Computed values

Co6Ge6Sc in P6/mmm, No. 191
functional: LDA
average volume per atom: 12 Å³ per atom